MgZrCu (space group P-62m) was studied in DFT-r2SCAN, where its average on-site plus induced spin moment μs per Zr equals 0.55 Bohr magnetons. Co₃SnO₈ (space group P6₃mc) was studied in r2SCAN+U, where its average on-site plus induced spin moment μs per Co equals 1 Bohr magnetons. Within DFT-r2SCAN, La₃NiGaS₇ (space group P6₃) is found to have an average on-site plus induced spin moment μs per Ni of 1.91 Bohr magnetons. BaMnF₄ (space group I4/mcm) was studied in r2SCAN+U, where its average on-site plus induced spin moment μs per Mn equals 5 Bohr magnetons. Within r2SCAN+U, Na₂EuMgSb₂ (space group Pmc2₁) is found to have an average on-site plus induced spin moment μs per Eu of 6.98 Bohr magnetons. Within r2SCAN+U, DyCrTeO₆ (space group P-31c) is found to have an average on-site plus induced spin moment μs per Cr of 3 Bohr magnetons. AgZnF₆ (space group R-3) was studied in DFT-r2SCAN, where its average on-site plus induced spin moment μs per Ag equals 1 Bohr magnetons. Within r2SCAN+U, MnCrAsO₆ (space group P4₂nm) is found to have an average on-site plus induced spin moment μs per Mn of 3 Bohr magnetons and an average on-site plus induced spin moment μs per Cr of 3 Bohr magnetons.